DFT results

TaN(100) (cubic, clean, distorted), B atom (bonded to 3 Cl, and to N of the surface) of intact adsorbed BCl3, coverage = 0.65/nm2 by r²SCAN ΔSCF on r²SCAN+rVV10 geometries (remark: its lab check passed, but had no case like this; the thin slab distorts; the surface is metastable, as it has a lower form; the slab is probably too thin, so it may be 0.4 eV off; a bond of the surface opens) -> core-level B 1s binding energy (from the Fermi level, calibrated to one measured line) 193.00 eV
bare GaAs(110), B atom (bonded to 3 F, and to As of the surface) of intact adsorbed BF3, coverage 0.74 per nm² by HSE06 ΔSCF on r²SCAN+rVV10 geometries (remark: its lab check passed, but had no case like this) -> core-level B 1s binding energy (from the vacuum level of the adsorbate-free surface, calibrated to one measured line) 198.06 eV